We ran PET-MAD-S 1.6 (machine-learned potential) on CdS2 (space group Pa-3) (lattice fixed to that of ZnS2) and found that its frequency of the lowest Γ-point optical mode (negative values denote imaginary frequencies) is 24.06 cm⁻¹.
When a 2D sheet of HfNBr (hafnium nitride bromide) is calculated with PET-OMat-S (machine-learned potential), the frequency of the lowest Γ-point optical mode (negative values denote imaginary frequencies) is 48.21 cm⁻¹.
When K3Br2I (space group P-6m2) is calculated with DFT-PBEsol, the frequency of the lowest Γ-point optical mode (negative values denote imaginary frequencies) is 43.20 cm⁻¹, the average high-frequency dielectric constant is 2.744, the long-wavelength refractive index n_∞ averaged over polarisation directions is 1.657 and the birefringence (n_e − n_o) is 0.009.
When K2Pb2PSb (space group P3m1) is calculated with DFT-PBE, the frequency of the lowest Γ-point optical mode (negative values denote imaginary frequencies) is 26.85 cm⁻¹.
When Mg3Cu5 (space group C222) is calculated with PET-MAD-S 1.6 (machine-learned potential), the frequency of the lowest Γ-point optical mode (negative values denote imaginary frequencies) is 58.06 cm⁻¹.
When Re2AlB2 (space group Cmmm) is calculated with DFT-PBEsol, the frequency of the lowest Γ-point optical mode (negative values denote imaginary frequencies) is 90.94 cm⁻¹.
We ran PBE+D3(BJ) on ordered MoS1.5Se0.5 (space group P3m1) (uniaxially strained by -0.5% along [11-20]) and found that its frequency of the lowest Γ-point optical mode (negative values denote imaginary frequencies) is 34.68 cm⁻¹, its average high-frequency dielectric constant is 13.26 and its long-wavelength refractive index n_∞ averaged over polarisation directions is 3.641.
When MnPdPtNi9 (space group P4mm) is calculated with MACE-MPA-0 (machine-learned potential), the frequency of the lowest Γ-point optical mode (negative values denote imaginary frequencies) is 86.99 cm⁻¹.